HSE run on hafnium tungstate (HfW2O8) (space group P-3m1) finished: theoretical direct band gap = 5.40 eV, volumetric mass density = 5.81 g cm⁻³, decomposition energy (negative if stable) = 11 meV/atom
r²SCAN run on Cs2RbK(O2)2 (space group C2) finished: ΔH_f = -1.12 eV per atom